First-principles data

Q: What does PBEsol ΔSCF on r²SCAN geometries give for a zirconium atom occupying a hafnium lattice site paired with interstitial nitrogen (Zr<sub>Hf</sub>–N<sub>i</sub>) in monoclinic HfO<sub>2</sub> [P2<sub>1</sub>/c, #14] (charge +3, atom: N with 3 O at 1.40 to 1.44 Å, 1 Zr at 2.36 Å and 2 Hf at 2.82 to 2.85 Å, part of the defect) (remark: such values missed their lab check)?
A: The N 1s core-level shift with respect to N_O in the -1 charge state is 9.26 eV.